[CHGNet 0.3.0 (machine-learned potential)] Cu2O (space group Pn-3m), +0.8% biaxial strain in the (001) plane (remark: without LO-TO splitting): top zone-centre optical mode = 528 1/cm; vs experiment: unstrained Cu2O (Pn-3m): highest zone-centre phonon 79 meV (Γ4- (Γ15-) mode)
[DFT (PBE)] CdZn2O3 (space group #8), +1.5% uniaxial strain along [100]: lattice parameter along the a axis = 12.68 Å, b lattice parameter = 3.363 Å, cell parameter along the c axis = 8.002 Å, mass density = 5.847 g/cm3, average nearest-neighbour interatomic distance = 2.033 Å, shortest bond length from O to its first coordination sphere = 1.968 Å
[DFT (PBEsol)] YTaO4 (space group P21), +0.8% biaxial strain in the (001) plane: electron effective mass = 1.34 mₑ
[DFT (PBE)] InAlO3 (space group #155), -1.2% biaxial strain in the (10-10) plane (remark: doubtful): directional harmonic mean hole mass ⟨1/m_h*⟩⁻¹ = 1.683 mₑ